According to PET-OMat-S (machine-learned potential), KNaCa2Cl2Br4 (No. 38) has a formation energy of -2.14 eV atom⁻¹.
At the PET-OMAD-S (machine-learned potential) level, Al2PBi (No. 122) shows a formation energy of -0.18 eV atom⁻¹.